Calculated properties

Q: What does PBEsol give for Y2GdScS6 [C2/m, #12]?
A: The average Gd-site bond length (6 nearest neighbors) is 2.704 Å.

Q: What does rev-vdW-DF2 give for GdInCl6 [C2/c, #15]?
A: The average Gd-site bond length (6 nearest neighbors) is 2.672 Å.